| formula | space group | case | method | result |
|---|---|---|---|---|
| Ba₂SbO₆ | Fm3̄m, no. 225 | - | PBEsol | stiffness matrix element C11 69.03 GPa; stiffness matrix element C12 38.06 GPa; stiffness matrix element C44 -2.16 GPa |
| potassium indium molybdenum oxide (KInMo₂O₈) | P3̄m1, no. 164 | - | HSE06 | density ρ 3.598 g/cm^3; mean distance to the closest neighbouring atom 1.874 Å; lattice parameter along the a axis 5.840 Å; lattice parameter c 7.404 Å; average distance from the K site to its 20 nearest neighbors 3.417 Å |
| MgCdO2 | Pmmn | - | r2SCAN | ΔE_f -2.08 eV/atom |
| BAl₃Sb₄ | R3m, no. 160 | - | MACE-MPA-0 (machine-learned potential) | lowest zone-center optical phonon frequency (negative if imaginary) 42.46 cm⁻¹ |
| titanium silver fluoride (TiAgF₆) | P1̄, no. 2 | - | SevenNet-l3i5 (machine-learned potential) | ΔE_f -2.57 eV/atom |
| iron cobalt tin silicide (FeCoSnSi₃) | C2, no. 5 | - | PBEsol | longitudinal sound velocity v_l (polycrystalline) 6.641 km s⁻¹; polycrystalline transverse sound velocity 3.689 km s⁻¹; elastic-constant Debye temperature T_D 515.5 K |
| MoWSeS3 | Cm | - | HSE06+D3(BJ) | volume per atom 17.3 Å³/atom |
| intermetallic MgAuPtAl | F4̄3m, no. 216 | - | OFR2 | ΔE_f -0.68 eV/atom |
| Ti₃TaCN₃ | P4mm, no. 99 | - | HSE06 | volume per atom 9.8 Å³/atom |
| SnAlNaTe₂Se₂ | C2, no. 5 | - | r2SCAN | low-frequency dielectric constant 8.9 |
| sodium lithium aluminum oxide (NaLiAl₂O₄) | R3̄m, no. 166 | SL with (m, n) = (1, 1) | PBEsol | ΔE_f -2.73 eV/atom |
| Li₃H₃ICl₂Br₃ | Cm, no. 8 | - | LDA | ΔE_f -1.36 eV/atom |